Simulation summary

| crystal | symmetry | system | method | remark | ΔHf [eV/atom] |
|---|---|---|---|---|---|
| La6CN2 | P-1 | - | DFT (PBEsol) | - | -0.68 |
| Hf4IrRh3As4 | P-43m, No. 215 | - | PET-OMat-S+D3(BJ) (machine-learned potential) | - | -0.93 |
| Ag2SnSTe2 | Cmc2_1, No. 36 | - | r²SCAN+D3(BJ) | - | -0.18 |
| RbNa2Au3Sb2 | R-3m, No. 166 | - | DFT (PBEsol) | - | -0.38 |
| Sc3Ir2Zn | P4/mmm, No. 123 | - | r²SCAN+D3(BJ)-ATM | - | -0.93 |
| Cs2Se | Fdd2, No. 43 | - | DFT (PBEsol) | - | -1.02 |
| ScNbCo2 | P4/mmm, No. 123 | - | PET-OMat-S (machine-learned potential) | - | -0.21 |
| FeCoNi3 | P3m1, No. 156 | - | MS-B86bl | doubtful: it includes the strain energy of another functional's geometry | 0.01 |
| RbAlSbH | R3m, No. 160 | - | MACE-MPA-0 (machine-learned potential) | - | -0.37 |
| Ru2Ni3Al5 | Cmmm | - | hybrid DFT (HSE06) | doubtful: it includes the strain energy of another functional's geometry | -0.81 |
| Pd5Au4Bi | P4/mmm, No. 123 | - | r²SCAN+SOC | doubtful: it includes the strain energy of another functional's geometry | -0.10 |
| Ga4Te5Se | P1 | - | hybrid DFT (HSE06) | - | -0.47 |
| TiNbGaC | P6_3mc, No. 186 | - | DFT (PBEsol) | - | -0.76 |
| HfPt4S4Se6 | C2/m | sheet, 1 layer | N12 | doubtful: it includes the strain energy of another functional's geometry | -0.55 |
| SrAl | P6_3/mmc, No. 194 | - | PET-MAD-S 1.6 (machine-learned potential) | - | -0.25 |
| In2Ga2SSe3 | Pm, No. 6 | two-dimensional (2D) nanosheet, 1 monolayer | DFT (LDA) | doubtful: it includes the strain energy of another functional's geometry | -0.50 |